| Formula | Space group | System | Functional | Remark | Result |
|---|---|---|---|---|---|
| SnHfSi<sub>2</sub>O<sub>8</sub> | Imm2, no. 44 | biaxially strained by +1.6% in the (001) plane, cell otherwise fixed | PBEsol | - | direction-averaged hole mass m<sub>h</sub> (harmonic mean) 1.664 m_0; energy difference ΔE with respect to the unstrained lattice 6.238 meV atom⁻¹; mean biaxial stress (tension positive) 6.424 GPa |
| PbZnTe2 | P-4m2 | - | PBEsol+U | doubtful: the gap is so narrow that the bands may be inverted | direction-averaged hole mass m<sub>h</sub> (harmonic mean) 0.377 m_0 |
| HfGeO4 | Cmmm | - | PBE | - | direction-averaged hole mass m<sub>h</sub> (harmonic mean) 1.732 m_0; modulus of rigidity (Hill average) 110.2 GPa; polycrystalline Young's modulus (Hill) 281.0 GPa; Poisson's ratio (Hill) 0.274; longitudinal wave speed c<sub>L</sub> in a polycrystal 6.767 km/s |
| YScGa2O6 | P-3m1 | - | PBEsol | - | direction-averaged hole mass m<sub>h</sub> (harmonic mean) 1.141 m_0 |
| indium aluminum nitride In<sub>3</sub>AlN<sub>4</sub> | Pm, no. 6 | under biaxial strain of +1.5% in the (001) plane | r2SCAN | - | direction-averaged hole mass m<sub>h</sub> (harmonic mean) 0.275 m_0; energy difference ΔE with respect to the unstrained lattice 4.948 meV atom⁻¹; mean biaxial stress (tension positive) 3.895 GPa |
| GaAl<sub>2</sub>B<sub>2</sub>N<sub>5</sub> | Cm, no. 8 | +2% axial strain in the [001] direction | PBEsol | doubtful | direction-averaged hole mass m<sub>h</sub> (harmonic mean) 0.802 m_0 |
| MgZnSi2N4 | P21 | -3% uniaxial strain along [001] | LDA | doubtful | direction-averaged hole mass m<sub>h</sub> (harmonic mean) 1.310 m_0 |
| HfZr<sub>2</sub>SiO<sub>8</sub> | P2/m, no. 10 | in the HfZr<sub>2</sub>TiO<sub>8</sub> lattice | PBEsol | doubtful | direction-averaged hole mass m<sub>h</sub> (harmonic mean) 0.838 m_0 |
| Li2LuCl5 | I4/m | -2.25% uniaxial strain along [110] | WC | doubtful | direction-averaged hole mass m<sub>h</sub> (harmonic mean) 1.242 m_0 |
| beta-Si<sub>3</sub>N<sub>4</sub> | P6<sub>3</sub>/m, no. 176 | -2% axial strain in the [1-100] direction | GFN1-xTB (tight binding) | - | direction-averaged hole mass m<sub>h</sub> (harmonic mean) 1.640 m_0; energy difference ΔE with respect to the unstrained lattice 3.239 meV atom⁻¹; σ<sub>uniaxial</sub> (tensile > 0) -4.514 GPa |
| Na<sub>2</sub>BiSbO<sub>6</sub> | R3, no. 146 | under biaxial strain of -0.5% in the (0001) plane | PBE+D3(BJ) | doubtful | direction-averaged hole mass m<sub>h</sub> (harmonic mean) 6.094 m_0 |
| SeBr | Aea2, no. 41 | at p = 4 GPa | LDA | - | direction-averaged hole mass m<sub>h</sub> (harmonic mean) 0.374 m_0 |
| Ga<sub>6</sub>AlP<sub>2</sub>As<sub>5</sub> | R3m, no. 160 | - | PBEsol | - | direction-averaged hole mass m<sub>h</sub> (harmonic mean) 0.138 m_0 |
| α-BeCl<sub>2</sub> | Ibam, no. 72 | +3% axial strain in the [001] direction | r2SCAN+D3(BJ) | - | direction-averaged hole mass m<sub>h</sub> (harmonic mean) 2.635 m_0; energy difference ΔE with respect to the unstrained lattice 4.118 meV atom⁻¹; σ<sub>uniaxial</sub> (tensile > 0) 2.245 GPa |
| Y2ScGaN4 | R-3m | -1.5% uniaxial strain along [1-100] | mBJ | - | direction-averaged hole mass m<sub>h</sub> (harmonic mean) 0.712 m_0 |
| barium lanthanum tantalum oxide Ba<sub>2</sub>LaTaO<sub>6</sub> | R-3, no. 148 | biaxially strained by +4.5% in the (0001) plane, cell otherwise fixed | PW91 | doubtful | direction-averaged hole mass m<sub>h</sub> (harmonic mean) 2.791 m_0 |